crystal	space group	system	method	remark	result	observed
(100) CaCu₂As₂ surface	P4/nmm	8.2 Å film	HSEsol	-	density of electronic states g(E) within roughly 0.2 eV on either side of the Fermi level 0.374 states/eV per atom	-
(100) RuWO₅ surface	Pmma	3.8 Å film	mBEEF	doubtful	density of electronic states g(E) within roughly 0.2 eV on either side of the Fermi level 0.478 states/eV per atom	-
(010) Mg₈Ag₂In surface	Imm2	21.3 Å film	DFT-LDA	-	density of electronic states g(E) within roughly 0.2 eV on either side of the Fermi level 0.385 states/eV per atom	-
(110) CoPtZn₂ surface	Fm3̄m	10.4 Å film	r2SCAN meta-GGA	-	density of electronic states g(E) within roughly 0.2 eV on either side of the Fermi level 0.434 states/eV per atom; spin polarization ratio near the Fermi energy -31.03 %; largest local magnetic moment (spin contribution) 1.858 μ_B	-
Au₅Ag₆Ga	-	(001) film, about 12 Å thick ({110} on the underlying tetragonal axes)	BEEF-vdW	doubtful	density of electronic states g(E) within roughly 0.2 eV on either side of the Fermi level 0.320 states/eV per atom	-
(112̄0) Al₂C surface	P6₃/mmc	9.3 Å film	DFT (PBEsol)	-	density of electronic states g(E) within roughly 0.2 eV on either side of the Fermi level 0.089 states/eV per atom	-
NaCl-type NpAs	-	-	DFT (PBEsol)	-	density of electronic states g(E) within roughly 0.2 eV on either side of the Fermi level 3.570 states/eV per atom; average band velocity magnitude at EF 0.810 10⁵ m/s; spin polarization ratio near the Fermi energy 92.07 %; largest local magnetic moment (spin contribution) 3.365 μ_B	ordered moment = 2.5 μB (NaCl type, single crystal, for Np, field-induced ferromagnetic state at 50 kOe, neutron diffraction)
Sr₂Ag₂In	C2/c	-	r2SCAN+D4	-	density of electronic states g(E) within roughly 0.2 eV on either side of the Fermi level 0.598 states/eV per atom	-
Ti2TaBi	P4/mmm	(110) surface, 7.4 Å film	DFT (PBEsol)	-	density of electronic states g(E) within roughly 0.2 eV on either side of the Fermi level 1.202 states/eV per atom	-
(101) Ta₂VMo₃ surface	P4/mmm	11.9 Å film	HSEsol	-	density of electronic states g(E) within roughly 0.2 eV on either side of the Fermi level 0.701 states/eV per atom	-
ThSb	-	(110) film, about 11 Å thick, with Gd for the outermost Th	r2SCAN meta-GGA	-	density of electronic states g(E) within roughly 0.2 eV on either side of the Fermi level 0.475 states/eV per atom; spin polarization ratio near the Fermi energy 37.48 %; largest local magnetic moment (spin contribution) 7.266 μ_B	-
(110) TiMnRhCo surface	F4̄3m	4.2 Å film	DFT (PBEsol)	-	density of electronic states g(E) within roughly 0.2 eV on either side of the Fermi level 0.901 states/eV per atom; spin polarization ratio near the Fermi energy -0.21 %; largest local magnetic moment (spin contribution) 3.374 μ_B	-
(110) Ti₂TaMo₃ surface	P4mm	4.4 Å film	r2SCAN+SOC	-	density of electronic states g(E) within roughly 0.2 eV on either side of the Fermi level 1.252 states/eV per atom	-
Sc₆Sn₂O	-	(0001) film, about 10 Å thick (on the ordered crystal's own axes), with Y for the outermost Sc	HSE06 hybrid DFT	-	density of electronic states g(E) within roughly 0.2 eV on either side of the Fermi level 0.731 states/eV per atom	-
(112̄0) Pt₂AuCu surface	P6₃/mmc	5.5 Å film	r2SCAN meta-GGA	-	density of electronic states g(E) within roughly 0.2 eV on either side of the Fermi level 0.907 states/eV per atom	-
NiCu2	P-3m1	(10-10) surface, 10.8 Å film	DFT-LDA	-	density of electronic states g(E) within roughly 0.2 eV on either side of the Fermi level 0.688 states/eV per atom	-